alpha-quartz silica, Si-site Pt, charge 0, spin 1, about C2 symmetry, nucleus: O with 2 Si at 1.60 to 1.61 Å, 3.99 Å from the atom with the most spin, mean of 2 alike; hybrid DFT (HSE06); smallest-magnitude principal value of the ¹⁷O hyperfine tensor -0.19 MHz; ¹⁷O principal hyperfine coupling constant (middle by magnitude) -0.28 MHz; principal component of A(¹⁷O) with the largest absolute value -3.26 MHz; core-polarization contribution to the ¹⁷O isotropic hyperfine coupling constant 0.73 MHz